Calculated properties

Nb interstitial in hydrogenated amorphous silicon nitride (a-SiN:H, 20 at.% H), in the +1 charge state, mean over the most stable site of each cell by r²SCAN (remark: the glass is a bond-switching model) => Bader charge of Nb 2.00 e, net spin moment 0.5 μB